LDA run on alpha-MnSO4, (100) in-plane biaxial strain of +0.75% finished: calculated E_gap = 1.6 eV
GGA-PBEsol run on TiHf2CN2 (#107), (001) in-plane biaxial strain of -0.5% finished: atomic volume = 11 Å^3/atom
MACE-MPA-0 (machine-learned potential) run on Zr5C2N3 (#139) (remark: without LO-TO splitting) finished: ω_max(Γ) = 533 cm⁻¹
r²SCAN run on BaSb2 (P21/m), +3% biaxial strain in the (001) plane finished: mean density of states in a window of roughly ±0.2 eV centred on E_F = 0.124 states/eV per atom, E_strained − E_unstrained = 11.49 meV atom⁻¹, average of the two in-plane principal stresses (tension taken as positive) = 1.651 GPa